a mean-field microkinetic model on RPBE//rev-vdW-DF2 (worse than guessing on published processes) gives thermal ALD of Mo on Mo(321) from MoH2Cp2, then O2 (doses: 10 Pa for 2 s then 100 Pa for 10 s, with 5 s purges) (remark: this model missed its lab check; every site acts as a step edge in the model; the precursor already loosens a ligand as it lands; the model has no sink for the precursor's carbon, so any that stays limits growth; saturation is unsure, as dense layers rebuild the surface) a T_low of the atomic layer deposition window, scanned from 50 to 400 °C of 275 °C.
a mean-field microkinetic model on optB88-vdW//rev-vdW-DF2 (worse than guessing on published processes) predicts that thermal ALD of Ir on Ir(211) from Ir(C2H4)2Cp, then O2, then H2 (doses: 10 Pa for 2 s then 100 Pa for 10 s then 100 Pa for 10 s, with 5 s purges) (remark: this model missed its lab check; every site acts as a step edge in the model; the precursor already loosens a ligand as it lands; the model has no sink for the precursor's carbon, so any that stays limits growth) has a T_low of the atomic layer deposition window, scanned from 50 to 400 °C of 125 °C.
a mean-field microkinetic model on optB88-vdW//rev-vdW-DF2 (worse than guessing on published processes) gives the thermal ALD cycle Rh(CH2CHCH2)3 / purge / H2 / purge for Rh on Rh(211) (doses: 10 Pa for 2 s then 100 Pa for 10 s, with 5 s purges) (remark: this model missed its lab check; every site acts as a step edge in the model; the precursor already loosens a ligand as it lands; the model has no sink for the precursor's carbon, so any that stays limits growth; the window has gaps) a T_low of the atomic layer deposition window, scanned from 50 to 400 °C of 50 °C.
a mean-field microkinetic model on optB88-vdW//rev-vdW-DF2 (worse than guessing on published processes) predicts that thermal ALD of Ru on Ru(0001) from Ru(Me-amd)2(CO)2, then NH3, then H2 (doses: 10 Pa for 2 s then 100 Pa for 10 s then 100 Pa for 10 s, with 5 s purges, Me-amd: N,N'-dimethylacetamidinate) (remark: this model missed its lab check; the model has no sink for the precursor's carbon, so any that stays limits growth) has a T_low of the atomic layer deposition window, scanned from 50 to 400 °C of 325 °C.
a mean-field microkinetic model on optB88-vdW//rev-vdW-DF2 (worse than guessing on published processes) gives thermal AB-cycle ALD of MoSi2 (A = MoBr4, B = SiH4) on Si-terminated tetragonal MoSi2(112) (doses: 10 Pa for 2 s then 100 Pa for 10 s, with 5 s purges) (remark: this model missed its lab check; growth from the precursor alone may be false; some by-products' volatility is assumed; saturation is unsure, as dense layers rebuild the surface; a dose's limit may be the assumed depth at some temperatures) a T_low of the atomic layer deposition window, scanned from 50 to 400 °C of 325 °C and an upper edge of the ALD window within the scanned range of 50 to 400 °C of 400 °C.